Cu6Au5Sb (Immm) / r²SCAN / DOS(EF): 0.29 per eV per atom
AlIn5Mg4 (#83) / r²SCAN / modulus of rigidity (G): 15.0 GPa / modulus of elasticity in tension: 40.8 GPa / Poisson's ratio: 0.36 / crystallographic density Dx: 5.15 g cm⁻³ / bulk modulus B: 47.8 GPa / A^U: 0.18